Relaxed structures from a DFT study of C on O's site next to Ta on Zr's site in ZrO2 (P21/c)

They can include metastable forms and reference structures, such as a clean host or a free molecule. Learned potentials proposed many of the starting structures, and made any amorphous part.

A periodic cell (CO95TaZr47, charge -1), relaxed in HSE06:
144
Lattice="-4.2653 -10.3944 -5.2491 4.2653 -10.3944 5.2491 -11.1837 5.1972 5.2491" pbc="T T T"
Zr -3.357 -10.178 -3.717
O -4.935 -9.06 -2.743
O -4.485 -11.728 -2.5
O -4.475 -6.531 -2.502
O -2.602 -14.686 -1.84
O -7.763 -9.53 -1.838
O -2.599 -9.479 -1.835
O -2.61 -4.297 -1.829
Zr -6.068 -10.605 -1.526
Zr -6.051 -5.422 -1.53
Zr -3.809 -13.208 -1.1
Zr -8.999 -7.961 -1.079
Zr -3.813 -8.013 -1.095
O -2.098 -17.293 -0.797
O -7.248 -12.111 -0.787
O -2.109 -12.084 -0.772
O -12.451 -6.87 -0.789
O -7.201 -6.938 -0.819
O -2.104 -6.894 -0.785
O -0.23 -19.523 -0.121
O -5.377 -14.329 -0.125
O -0.23 -14.32 -0.118
O -10.532 -9.169 -0.114
O -5.372 -9.128 -0.115
O -0.223 -9.12 -0.141
O -5.386 -3.938 -0.117
O -0.249 -3.928 -0.124
O -10.546 -3.831 -0.113
O -4.924 -11.658 0.129
O -4.911 -6.46 0.13
C -9.995 -6.381 0.142
O -3.046 -13.888 0.78
O -8.165 -8.722 0.788
O -3.038 -8.7 0.789
O -8.223 -3.577 0.787
O -13.353 -3.486 0.798
O -3.056 -3.496 0.794
Zr -1.338 -17.971 1.096
Zr -6.491 -12.774 1.102
Zr -1.346 -12.774 1.107
Zr -6.511 -7.571 1.089
Zr -1.333 -7.572 1.092
Zr -11.583 -7.522 1.077
Zr -11.634 -2.375 1.094
Zr -6.506 -2.394 1.108
Zr -1.341 -2.379 1.1
Zr -4.249 -15.379 1.515
Zr 0.901 -15.369 1.528
Zr -9.399 -10.165 1.524
Zr -4.252 -10.171 1.527
Zr 0.9 -10.174 1.527
Ta -9.442 -5.021 1.461
Zr -4.255 -4.98 1.527
Zr 0.914 -4.963 1.512
Zr -4.25 0.226 1.543
O -2.531 -16.478 1.818
O -7.696 -11.302 1.843
O -2.548 -6.099 1.834
O -7.732 -6.049 1.818
O -7.711 -0.93 1.842
O -2.546 -0.901 1.829
O -2.552 -11.3 1.854
O -12.863 -6.105 1.872
O -10.94 -3.913 2.446
O -5.806 -14.255 2.503
O -0.668 -14.254 2.507
O -5.816 -9.056 2.502
O -0.673 -9.065 2.497
O -10.948 -9.036 2.519
O -5.827 -3.865 2.508
O -0.67 -3.864 2.502
O -5.84 1.331 2.503
O -5.345 -16.932 2.672
O -10.511 -11.724 2.749
O -5.363 -11.728 2.749
O -5.396 -6.528 2.741
O -0.215 -6.539 2.735
O -10.523 -1.359 2.744
O -5.371 -1.345 2.748
O -0.221 -11.726 2.76
O -10.475 -6.473 2.787
O -8.649 -14.682 3.425
O -3.474 -14.687 3.393
O -8.629 -9.487 3.413
O -3.492 -9.497 3.417
O 1.657 -9.5 3.415
O -8.655 -4.32 3.422
O -3.494 -4.308 3.414
O -8.634 0.889 3.402
Zr -12.078 -10.605 3.722
Zr -6.933 -10.611 3.725
Zr -1.791 -10.619 3.736
Zr -12.088 -5.419 3.727
Zr -6.95 -5.405 3.727
Zr -1.779 -5.419 3.714
Zr -12.083 -0.219 3.723
Zr -6.925 -0.222 3.729
Zr -6.887 -15.821 3.758
Zr -4.698 -13.224 4.141
Zr -4.702 -8.009 4.148
Zr 0.458 -8.014 4.145
Zr -9.824 -2.832 4.137
Zr -9.836 -13.217 4.151
Zr 0.452 -13.213 4.158
Zr -9.839 -8.009 4.151
Zr -4.694 -2.824 4.158
Zr -9.827 2.375 4.163
O -8.144 -12.075 4.471
O -2.999 -12.106 4.482
O 2.154 -12.094 4.462
O -8.127 -6.903 4.461
O -2.993 -6.895 4.454
O -8.131 -1.709 4.464
O -6.268 -9.117 5.125
O -1.11 -9.133 5.124
O -6.264 -3.937 5.132
O -0.653 -6.461 5.34
O -0.674 -11.668 5.385
O -10.961 -11.649 5.374
O -5.8 -11.634 5.368
O -10.964 -6.46 5.387
O -5.802 -6.463 5.377
O -10.951 -1.257 5.364
O -5.797 -1.282 5.378
O -10.967 3.936 5.376
O -9.083 -8.687 6.04
O -3.931 -8.707 6.025
O 1.216 -8.687 6.038
O -9.085 -3.494 6.043
O -3.926 -3.507 6.039
O -9.082 1.678 6.011
Zr -2.226 -7.573 6.342
Zr -7.37 -7.575 6.352
Zr -7.371 -2.381 6.355
Zr -5.131 -10.171 6.771
Zr -5.119 -4.986 6.798
O -8.581 -11.278 7.088
O -8.585 -6.096 7.085
O -3.439 -6.12 7.094
O -8.571 -0.896 7.087
O -6.702 -9.069 7.748
O -6.713 -3.863 7.755
O -6.263 -6.534 7.996
Zr -7.817 -5.419 8.976

A periodic cell (CO95TaZr47, charge -1), relaxed in DD-r2SCAN (20.6% exact exchange):
144
Lattice="-4.2734 -10.3983 -5.2344 4.2734 -10.3983 5.2344 -11.1317 5.1992 5.2344" pbc="T T T"
Zr -3.365 -10.187 -3.706
O -4.94 -9.061 -2.729
O -4.475 -11.734 -2.499
O -4.464 -6.535 -2.502
O -2.617 -14.714 -1.816
O -7.766 -9.558 -1.813
O -2.616 -9.506 -1.81
O -2.627 -4.324 -1.803
Zr -6.054 -10.603 -1.522
Zr -6.038 -5.417 -1.527
Zr -3.803 -13.207 -1.099
Zr -8.974 -7.961 -1.08
Zr -3.807 -8.01 -1.092
O -2.077 -17.323 -0.816
O -7.212 -12.139 -0.808
O -2.088 -12.111 -0.789
O -7.167 -6.961 -0.837
O -12.401 -6.895 -0.809
O -2.083 -6.92 -0.805
O -0.237 -19.532 -0.114
O -5.368 -14.336 -0.12
O -0.236 -14.327 -0.112
O -10.508 -9.173 -0.109
O -5.364 -9.133 -0.109
O -0.23 -9.126 -0.135
O -5.377 -3.941 -0.112
O -0.256 -3.933 -0.118
O -10.521 -3.833 -0.11
O -4.901 -11.66 0.121
O -4.889 -6.46 0.122
C -9.96 -6.377 0.139
O -3.05 -13.87 0.795
O -8.151 -8.706 0.803
O -3.042 -8.679 0.806
O -8.208 -3.563 0.801
O -13.327 -3.466 0.816
O -3.061 -3.472 0.813
Zr -1.329 -17.983 1.093
Zr -6.466 -12.784 1.098
Zr -1.335 -12.783 1.103
Zr -6.486 -7.579 1.086
Zr -1.322 -7.579 1.088
Zr -11.545 -7.529 1.075
Zr -11.595 -2.382 1.091
Zr -6.483 -2.401 1.104
Zr -1.332 -2.385 1.096
Zr -4.231 -15.388 1.509
Zr 0.903 -15.38 1.522
Zr -9.367 -10.174 1.518
Zr -4.235 -10.179 1.522
Zr 0.903 -10.182 1.522
Ta -9.408 -5.03 1.457
Zr -4.238 -4.987 1.522
Zr 0.917 -4.969 1.506
Zr -4.234 0.22 1.536
O -2.499 -16.461 1.792
O -7.65 -11.284 1.818
O -2.521 -11.282 1.828
O -2.515 -6.076 1.806
O -7.692 -6.034 1.799
O -7.666 -0.909 1.817
O -2.513 -0.875 1.802
O -12.807 -6.09 1.85
O -10.904 -3.914 2.445
O -5.786 -14.259 2.5
O -0.663 -14.257 2.505
O -5.797 -9.057 2.5
O -0.668 -9.066 2.496
O -10.913 -9.037 2.516
O -5.807 -3.865 2.506
O -0.665 -3.863 2.5
O -5.821 1.334 2.499
O -5.311 -16.941 2.659
O -10.462 -11.73 2.735
O -5.329 -11.735 2.734
O -0.201 -11.732 2.745
O -5.362 -6.532 2.726
O -0.195 -6.542 2.72
O -10.474 -1.362 2.729
O -5.338 -1.347 2.733
O -10.427 -6.476 2.773
O -8.627 -14.71 3.434
O -3.463 -14.711 3.398
O -8.608 -9.513 3.423
O -3.486 -9.523 3.426
O 1.649 -9.528 3.425
O -8.632 -4.343 3.433
O -3.488 -4.333 3.424
O -8.614 0.866 3.412
Zr -6.851 -15.819 3.745
Zr -12.027 -10.603 3.71
Zr -6.897 -10.61 3.714
Zr -1.77 -10.618 3.725
Zr -12.036 -5.415 3.716
Zr -6.915 -5.402 3.717
Zr -1.757 -5.416 3.703
Zr -12.033 -0.213 3.712
Zr -6.89 -0.216 3.719
Zr -9.793 -13.217 4.14
Zr -4.669 -13.224 4.128
Zr 0.466 -13.212 4.146
Zr -9.795 -8.006 4.139
Zr -4.673 -8.007 4.136
Zr 0.473 -8.012 4.132
Zr -9.781 -2.827 4.124
Zr -4.665 -2.82 4.145
Zr -9.784 2.381 4.15
O -8.087 -12.101 4.44
O 2.183 -12.122 4.428
O -8.069 -6.929 4.429
O -2.949 -6.922 4.419
O -8.073 -1.732 4.432
O -2.957 -12.131 4.451
O -6.237 -9.124 5.117
O -1.093 -9.138 5.114
O -6.233 -3.94 5.124
O -5.754 -11.637 5.346
O -0.623 -6.46 5.318
O -10.89 -1.256 5.342
O -10.901 -11.652 5.352
O -0.643 -11.67 5.363
O -10.904 -6.46 5.365
O -5.757 -6.463 5.355
O -5.752 -1.28 5.355
O -10.907 3.939 5.354
O -9.051 -8.666 6.043
O -3.912 -8.687 6.028
O 1.218 -8.666 6.041
O -9.053 -3.47 6.047
O -3.908 -3.484 6.041
O -9.049 1.702 6.012
Zr -7.323 -7.583 6.334
Zr -2.193 -7.58 6.323
Zr -7.324 -2.386 6.337
Zr -5.092 -10.18 6.752
Zr -5.08 -4.992 6.777
O -8.511 -11.259 7.048
O -8.515 -6.073 7.044
O -8.501 -0.872 7.046
O -3.384 -6.098 7.05
O -6.66 -9.07 7.732
O -6.671 -3.862 7.74
O -6.206 -6.538 7.967
Zr -7.758 -5.415 8.951

A periodic cell (CO95TaZr47, charge -1), relaxed in r2SCAN:
144
Lattice="-4.2817 -10.4501 -5.2588 4.2817 -10.4501 5.2588 -11.1779 5.2251 5.2588" pbc="T T T"
Zr -3.374 -10.233 -3.725
O -4.957 -9.105 -2.743
O -4.485 -11.793 -2.51
O -4.473 -6.568 -2.513
O -2.624 -14.79 -1.82
O -7.792 -9.608 -1.815
O -2.623 -9.557 -1.814
O -2.634 -4.348 -1.807
Zr -6.073 -10.66 -1.527
Zr -6.055 -5.449 -1.532
Zr -3.817 -13.278 -1.106
Zr -3.822 -8.055 -1.099
Zr -9.009 -8.002 -1.086
O -2.084 -17.412 -0.824
O -7.236 -12.203 -0.816
O -2.094 -12.175 -0.799
O -7.194 -6.996 -0.843
O -2.089 -6.958 -0.813
O -12.443 -6.932 -0.818
O -0.241 -19.63 -0.116
O -5.391 -14.409 -0.122
O -0.241 -14.399 -0.114
O -10.55 -9.219 -0.109
O -5.388 -9.179 -0.111
O -0.234 -9.172 -0.136
O -5.399 -3.962 -0.114
O -0.261 -3.953 -0.12
O -10.56 -3.856 -0.11
O -4.916 -11.717 0.123
O -4.903 -6.491 0.124
C -9.991 -6.41 0.14
O -3.063 -13.935 0.804
O -8.183 -8.743 0.814
O -3.055 -8.719 0.815
O -8.237 -3.578 0.808
O -13.375 -3.48 0.824
O -3.073 -3.486 0.821
Zr -1.333 -18.068 1.1
Zr -6.488 -12.842 1.105
Zr -1.34 -12.842 1.11
Zr -11.585 -7.562 1.081
Zr -6.509 -7.611 1.094
Zr -1.326 -7.612 1.096
Zr -11.635 -2.39 1.098
Zr -6.505 -2.408 1.11
Zr -1.335 -2.392 1.104
Zr -4.25 -15.46 1.513
Zr 0.903 -15.452 1.527
Zr -9.405 -10.221 1.524
Zr -4.253 -10.225 1.527
Zr 0.902 -10.228 1.527
Ta -9.443 -5.048 1.465
Zr -4.256 -5.007 1.527
Zr 0.916 -4.989 1.511
Zr -4.252 0.227 1.543
O -2.51 -16.54 1.796
O -7.679 -11.337 1.821
O -2.532 -11.334 1.832
O -7.721 -6.061 1.803
O -2.526 -6.103 1.81
O -7.696 -0.911 1.821
O -2.525 -0.876 1.806
O -12.855 -6.116 1.853
O -5.813 -14.329 2.51
O -0.672 -14.327 2.515
O -10.958 -9.08 2.527
O -5.824 -9.101 2.511
O -0.677 -9.11 2.506
O -10.949 -3.934 2.455
O -5.834 -3.884 2.517
O -0.674 -3.882 2.51
O -5.849 1.342 2.511
O -5.33 -17.024 2.673
O -10.499 -11.789 2.749
O -5.348 -11.794 2.748
O -5.382 -6.565 2.74
O -0.196 -6.576 2.734
O -10.512 -1.37 2.743
O -5.357 -1.355 2.747
O -0.202 -11.791 2.759
O -10.464 -6.509 2.784
O -3.481 -14.788 3.418
O -8.643 -9.565 3.445
O -3.503 -9.574 3.447
O 1.651 -9.578 3.445
O -3.505 -4.358 3.444
O -8.648 0.867 3.432
O -8.662 -14.788 3.455
O -8.667 -4.368 3.451
Zr -12.073 -10.661 3.73
Zr -6.924 -10.668 3.734
Zr -1.779 -10.675 3.744
Zr -12.083 -5.447 3.736
Zr -6.941 -5.433 3.737
Zr -1.767 -5.448 3.722
Zr -12.078 -0.219 3.732
Zr -6.916 -0.222 3.738
Zr -6.878 -15.902 3.763
Zr -4.692 -13.295 4.145
Zr 0.467 -8.056 4.15
Zr -9.823 -2.846 4.142
Zr -9.835 -13.288 4.157
Zr 0.461 -13.282 4.163
Zr -9.837 -8.05 4.156
Zr -4.697 -8.052 4.153
Zr -4.688 -2.839 4.162
Zr -9.826 2.388 4.167
O 2.185 -12.185 4.444
O -8.104 -6.966 4.445
O -2.965 -6.96 4.434
O -8.108 -1.744 4.448
O -8.12 -12.166 4.455
O -2.972 -12.195 4.467
O -6.27 -9.17 5.139
O -1.107 -9.184 5.137
O -6.265 -3.961 5.147
O -0.628 -6.492 5.345
O -10.943 -11.709 5.378
O -5.778 -11.696 5.373
O -0.649 -11.727 5.39
O -10.946 -6.492 5.39
O -5.78 -6.495 5.381
O -10.932 -1.261 5.368
O -5.776 -1.285 5.381
O -10.95 3.96 5.38
O -9.088 1.714 6.044
O -9.091 -8.706 6.076
O -3.934 -8.727 6.06
O 1.215 -8.706 6.074
O -9.093 -3.485 6.078
O -3.93 -3.498 6.074
Zr -7.356 -7.616 6.365
Zr -2.207 -7.614 6.354
Zr -7.356 -2.393 6.369
Zr -5.121 -10.226 6.781
Zr -5.109 -5.012 6.807
O -8.55 -11.312 7.075
O -8.555 -6.101 7.073
O -3.405 -6.126 7.078
O -8.54 -0.874 7.075
O -6.697 -9.115 7.767
O -6.708 -3.88 7.774
O -6.236 -6.571 8.005
Zr -7.795 -5.447 8.994
